PBEsol gives Ge3 Si2 Sn1 (Imm2, #44) a maximum first-shell bond length around tin of 2.640 Å.
PBEsol gives cubic strontium hafnate (remark: doubtful) a hole effective mass (harmonic mean over directions) of 1.244 m_0.
CHGNet 0.3.0 (machine-learned potential) predicts that ordered Hg₀.₈Zn₀.₂Se (R3m, #160) (+1% (0001) biaxial strain) has a volume of 29 Å³ per atom.
PBE0 gives Ba1 O2 S1 Ti1 (Pmm2, #25) (-2.4% (010) biaxial strain) a calculated lowest direct band-gap energy E_dir of 3.239 eV.